DFT results

1. (101)-oriented α-cristobalite SiO2 with a single-silanol surface concentration of 4.9 × 10¹⁴ cm⁻², O atom (in C12H21O5Ti; bonded to C and Ti; accepting an H bond from O; one of 2 alike) of the adsorbed product of the step O-Ti(C5Me5)(OMe)2* + O3 → O-Ti(OMe)2(C5Me5O3)* (earlier: Ti(C5Me5)(OMe)3 binds at O-H and loses OMe as MeOH), θ = 0.61 nm⁻²: HSE06 ΔSCF on r2SCAN+rVV10 geometries (remark: its lab check passed, but had no case like this; the product may have lower forms) core-level O 1s binding energy (from the vacuum level of the adsorbate-free surface, calibrated to one measured line) 537.11 eV, core-level O 1s binding-energy shift (relative to the substrate's own line) -0.84 eV
2. hydroxylated (-111) face of monoclinic-phase HfO2 bearing 2.3 terminal and 2.3 bridging OH groups per square nanometer, surface O atom (bonded to 3 Hf, and to In of the adsorbate; 1.4 Å below the adsorbate-free surface's top heavy atom) beside intact adsorbed InCl3, θ = 0.76 nm⁻²: HSE06 ΔSCF on r2SCAN+rVV10 geometries (remark: its lab check passed, but had no case like this) core-level O 1s binding energy (from the vacuum level of the adsorbate-free surface, calibrated to one measured line) 535.08 eV, core-level O 1s binding-energy shift (relative to the substrate's own line) -0.12 eV